According to r²SCAN, Ca2LaAg (P4mm) has a ΔEf of -0.1 eV atom⁻¹.
At the r2SCAN+rVV10 shifted to the HSE06 gap level, C13H17ClN2O (No. 2) shows a n (λ = 589 nm, E at 35° to c) of 1.61, a refractive index at 589 nm for light polarized at 8° to a of 1.74 and a principal refractive index at 589 nm (18° from b) of 1.84.
According to r²SCAN, Na4HfO4 (P-1) has a density of states effective mass for electrons of 0.51 mₑ, a conduction band effective density of states Nc at 300 K of 9.2e+18 cm^-3, a spacing of the two lowest CBs of 1.55 eV, a valence-band hole effective mass of 16 mₑ, a valence-band density-of-states effective mass of 18 mₑ and a NV (300 K) of 1.9e+21 cm^-3.
According to r²SCAN, Pt2AuZn4 (Cmmm) has an interband ε2 at 3 eV of 9.8 and an interband ε2 at 5 eV of 6.2.